Calculated properties

We ran HSE06+D3 on SnGeSSe3 [P21/m] and found that its shortest Ge nearest-neighbour distance is 2.417 Å and its distance from Ge to its farthest first-shell neighbor is 2.563 Å.